- MgHg$_2$Te$_3$ (Cmc2$_1$): r2SCAN+rVV10 and r2SCAN elastic stiffness C44 10.7 GPa, elastic stiffness C55 10.3 GPa, elastic stiffness C66 11.4 GPa
- La3Au3Sb4 (I-43d), Sb 3d5/2 core level: HSE binding energy relative to the valence band maximum 524.52 eV
- GaCrF$_6$ (R-3): r2SCAN+U Ga root mean square displacement (1D RMSD) at 298 K 0.070 Å, Cr root mean square displacement (1D RMSD) at 298 K 0.068 Å, F root mean square displacement (1D RMSD) at 298 K 0.097 Å
- Yb$_4$Mg$_4$Fe$_3$H$_{22}$ (P-43m): r²SCAN formation energy from the elements -0.48 eV atom⁻¹
- K2ThSeS2 (C2/m), at 600 K: r2SCAN+rVV10 frequency at 50% cumulative lattice thermal conductivity for 100 nm grains 43 cm-1, frequency at 90% cumulative lattice thermal conductivity for 100 nm grains 145 cm-1
- potassium beryllium phosphate (KBePO$_4$) (Pna2$_1$), p-type carriers: r2SCAN + spin-orbit coupling S at carrier concentration 1e+18 cm⁻³ and T = 600 K 760 μV/K, S at carrier concentration 1e+19 cm⁻³ and T = 600 K 562 μV/K, S at carrier concentration 1e+20 cm⁻³ and T = 600 K 364 μV/K, S at carrier concentration 1e+21 cm⁻³ and T = 600 K 175 μV/K
- Pd2ZrO6 (P-31m), at 600 K: r²SCAN frequency below which phonons contribute 50% of κ$_L$ 95 cm-1, frequency below which phonons contribute 90% of κ$_L$ 219 cm-1
- Bi2Se2S (R-3m), at 600 K: r2SCAN+rVV10 cubic force at classical thermal amplitudes (% of harmonic) 26, four-phonon share of heat-carrying phonon scattering in per cent 13, percentage of lattice thermal conductivity from wave-like tunnelling 17
- Cd$_2$TeSe (P-4m2): HSE06 + spin-orbit coupling a-axis electrical conductivity per relaxation time σ/τ of the undoped material at 600 K 5.7e-05 ×10¹⁸ per Ω m s, a-axis electrical conductivity per relaxation time σ/τ of the undoped material at 900 K 0.0041 ×10¹⁸ per Ω m s, intrinsic electrical conductivity in the c direction divided by the relaxation time at 600 K 5.6e-05 ×10¹⁸ per Ω m s, intrinsic electrical conductivity in the c direction divided by the relaxation time at 900 K 0.0041 ×10¹⁸ per Ω m s
- Sr$_3$Ga$_3$Ge$_2$SbO$_{14}$ (P321): r²SCAN ν of the strongest IR band 639 cm-1, intensity of the strongest IR band 1864 km/mol, combined IR intensity of all vibrational modes 12987 km/mol, highest longitudinal-optic (LO) polar mode frequency 831 cm-1
- wolframite-type magnesium tungstate, p-type carriers: HSE06 + spin-orbit coupling highest power factor normalised by the relaxation time at 300 K 24 ×10¹⁰ W/(m K² s), highest power factor normalised by the relaxation time at 600 K 37 ×10¹⁰ W/(m K² s), highest power factor normalised by the relaxation time at 900 K 38 ×10¹⁰ W/(m K² s)
- BaAu2GeSeS3 (P1), holes: HSE06 + spin-orbit coupling S at carrier concentration 1e+18 cm⁻³ and T = 600 K 507 μV/K, S at carrier concentration 1e+19 cm⁻³ and T = 600 K 311 μV/K, S at carrier concentration 1e+20 cm⁻³ and T = 600 K 132 μV/K
- Ca$_2$Ti$_3$O$_8$ (C2/m), electron carriers: r2SCAN + spin-orbit coupling S at carrier concentration 1e+18 cm⁻³ and T = 900 K -809 μV/K, S at carrier concentration 1e+19 cm⁻³ and T = 900 K -610 μV/K, S at carrier concentration 1e+20 cm⁻³ and T = 900 K -412 μV/K, S at carrier concentration 1e+21 cm⁻³ and T = 900 K -217 μV/K
- Zr$_5$AgSb$_3$ (P6$_3$/mcm): r²SCAN average second-order on-site IFC of Zr atoms 140 N/m, average second-order on-site IFC of Ag atoms 100 N/m, average second-order on-site IFC of Sb atoms 142 N/m
- ZnGaAlTe$_2$Se$_2$ (P1): r2SCAN+rVV10 and r2SCAN (remark: signs depend on the cell's orientation) piezoelectric constant d11 1.2 pC/N, piezoelectric constant d12 -0.3 pC/N, piezoelectric constant d13 -0.5 pC/N, piezoelectric constant d14 -1.5 pC/N, piezoelectric constant d15 0.7 pC/N, piezoelectric constant d16 -0.2 pC/N
- Ba$_3$Co$_{10}$O$_{17}$ (R-3m): r2SCAN+U average second-order on-site IFC of Ba atoms 92 N/m, average second-order on-site IFC of Co atoms 355 N/m, average second-order on-site IFC of O atoms 192 N/m
- HfMoAs (P-62m): PBEsol + spin-orbit coupling plasma energy ħω_p 2.2 eV, ⟨v_F²⟩^(1/2) 0.28 ×10⁶ m/s, logarithmic average phonon frequency ω$_{log}$ 17 meV, λ-weighted rms phonon frequency √⟨ω²⟩ 20 meV, Eliashberg function moment 2∫ω α²F(ω) dω 120 meV², median phonon energy weighted by α²F(ω)/ω 19 meV
- Ca6S5 (C2/m): r2SCAN+rVV10 heat capacity per unit mass at constant volume and 298 K 0.632 J/g·K
- La2ScVS6 (No. 14): r²SCAN minimum V–S interatomic distance 2.42 Å, minimum Sc–S interatomic distance 2.53 Å, minimum La–S interatomic distance 2.88 Å
- EuCl3 (P21/m): r2SCAN+rVV10 vibrational Helmholtz energy A$_{vib}$ at 50 K 27 meV/atom, vibrational Helmholtz energy A$_{vib}$ at 100 K 23 meV/atom, vibrational Helmholtz energy A$_{vib}$ at 200 K 2 meV/atom, vibrational Helmholtz energy A$_{vib}$ at 298 K -30 meV/atom, vibrational Helmholtz energy A$_{vib}$ at 600 K -172 meV/atom, vibrational Helmholtz energy A$_{vib}$ at 1000 K -419 meV/atom
- copper cadmium germanium sulfide (Cu$_2$CdGeS$_4$) (I-42m): r²SCAN hole polaron coupling constant α 0.61, Frohlich parameter (electron) 0.25
- alpha-B (R-3m): r²SCAN ν of the strongest IR band 716 cm-1, intensity of the strongest IR band 21.6 km/mol, combined IR intensity of all vibrational modes 39.4 km/mol, highest longitudinal-optic (LO) polar mode frequency 949 cm-1
- C-type vanadium(III) metaphosphate: HSE electronic dielectric constant 2.74, refractive index 1.66, Δn 0.014, sub-bandgap reflectance 0.061, α$_e$ 14.0 Å³ per formula unit
- SrCaN (C2/m): r²SCAN plasma energy ħω_p 2.7 eV, ⟨v_F²⟩^(1/2) 0.51 ×10⁶ m/s, logarithmic average phonon frequency ω$_{log}$ 23 meV, λ-weighted rms phonon frequency √⟨ω²⟩ 31 meV, Eliashberg function moment 2∫ω α²F(ω) dω 83 meV², median phonon energy weighted by α²F(ω)/ω 25 meV